First-principles data

Formula & Symmetry & System & Functional & Result \\
\hline
Ga2Al3P5 & C2 & (100) surface, 17.3 Å film & TASK & conduction band minimum below the vacuum level 4.12 eV \\
VPd2NiGe2 & P21/m & (100) surface, 18.6 Å film & HSE & computed bandgap energy 0.00 eV \\
Hf-Pd-Ag-In compound HfPdAgIn & F-43m, #216 & (110) face, 9.3 Å film & MGGAC & density of states N(E) averaged over approximately E_F ± 0.2 eV 0.692 states/eV per atom \\
Sb6SSe3Te5 & Cm & - & r2SCAN+D3(BJ) & V/N 30.1 Å³ per atom \\
Cd5STe3Se & Pm, #6 & - & GGA-PBEsol & formation enthalpy -0.43 eV atom⁻¹ \\
GaAl5P4As2 & Cm, #8 & - & GGA-PBEsol & computed maximum gap around the Fermi energy 1.468 eV; computed E_LUMO − E_HOMO 1.468 eV \\
Co-In compound CoIn2 & I4/mcm, #140 & (101) face, 10.5 Å film & DFT-LDA & E_vac − E_F 4.59 eV \\
RuO2 & P42/mnm & Co substituting for Ru, 12.5% Co & GGA-PBEsol & density of states N(E) averaged over approximately E_F ± 0.4 eV 0.636 states/eV per atom \\